1. t-ZrO2, (100) slab, 5.4 Å slab: SevenNet-0 (machine-learned potential) surface energy per unit area 1.5 J/m^2 [lab value: ZrO2 (tetragonal, P42/nmc): mean surface energy = 0.9 J/m² (nanostructure, surface enthalpy, nanocrystalline samples, area from XRD crystallite size, oxide melt solution calorimetry)]
2. VReB4 in P-6m2: MACE-MPA-0 (machine-learned potential) E_form -0.4 eV/atom